Computed values

A Zn atom (bonded to 4 O at 1.97 to 2.06 Å) in amorphous phase of InGaZnO4 (270 K/ps quench) (quenched sample no. 4, free of defects) was studied in HSE06 on r2SCAN geometries (remark: such values missed their lab check; a learned potential made the glass), where its ⁶⁷Zn quadrupole coupling constant (C_Q) equals 17.4 MHz.